{"formula": "In2GaAlO6", "sg": "P-6m2, #187", "case": "+1.5% uniaxial deformation along [11-20]", "xc": "HSE06+D3(BJ)-ATM", "calculated band gap [eV]": 3.72}
{"formula": "TaNb2N3", "sg": "Pmn21", "xc": "DFT (r2SCAN)", "calculated band gap [eV]": 0.00}